Simulation summary

Within DFT (r2SCAN), Am2BN2I (space group P21/m, #11) is found to have an enthalpy of formation of -1.32 eV per atom.
Within DFT (r2SCAN), Sb2P5O16 (space group Pc, #7) is found to have an average Bader volume of Sb of 15.6 Å3, an average Bader volume of P of 2.9 Å3 and an average Bader volume of O of 16.9 Å3.